Simulation summary

According to r2SCAN, a sheet of InCl3 has an effective mass of electrons of 0.84 m0.

According to r2SCAN, Cd5ZnSe5Te [P3] has an effective mass of electrons of 0.10 m0.

According to PBEsol, Pb$_{7}$Se$_{3}$Te$_{4}$ [R$\bar{3}$m, no. 166] has an effective mass of electrons of 0.12 m0.

According to r²SCAN+D3(BJ), CO$_{2}$ [P4$_{2}$/mnm, no. 136] (at 6 GPa) has an effective mass of electrons of 0.81 m0.

According to SCAN, Ga$_{5}$Al$_{3}$TeSe$_{7}$ [P3m1, no. 156] has an effective mass of electrons of 0.54 m0.

According to HLE17, Bi$_{2}$GaS$_{4}$I [C2/m, no. 12] has an effective mass of electrons of 0.43 m0.

According to optPBE-vdW, Mg$_{3}$Al$_{2}$O$_{6}$ [R3m, no. 160] has an effective mass of electrons of 0.36 m0.

At the r2SCAN level, anticotunnite Li$_{2}$O (at 4 GPa) (remark: doubtful: two programs disagree under PBEsol) shows an effective mass of electrons of 0.98 m0.

At the r²SCAN+D3(BJ)-ATM+SOC level, BaSr2Mg3O6 [C2] (+4.5% shear strain between [100] and [010]) shows an effective mass of electrons of 0.43 m0.

According to LDA, Ge$_{2}$SeTe [P2$_{1}$/m, no. 11] (remark: doubtful: the gap is so narrow that the bands may be inverted) has an effective mass of electrons of 0.20 m0.

At the HSE06 level, CsScS$_{2}$ [P6$_{3}$/mmc, no. 194] (at 1.5 GPa) shows an effective mass of electrons of 0.50 m0.

According to PBEsol, Sn$_{2}$Cd$_{3}$S$_{3}$Se$_{2}$ [R3m, no. 160] has an effective mass of electrons of 0.58 m0.

According to r2SCAN, InAl$_{3}$SbAs$_{3}$ [P3m1, no. 156] (+2% biaxial strain in the (0001) plane) has an effective mass of electrons of 0.12 m0.

At the LDA level, Sr$_{3}$AsClBr$_{2}$ [P4/mmm, no. 123] shows an effective mass of electrons of 0.39 m0.

According to HSE06, ScAl$_{3}$P$_{4}$S$_{12}$Se$_{4}$ [P1, no. 1] has an effective mass of electrons of 0.83 m0.

According to r2SCAN, Ga$_{7}$NP$_{6}$ [I$\bar{4}$m2, no. 119] has an effective mass of electrons of 0.19 m0.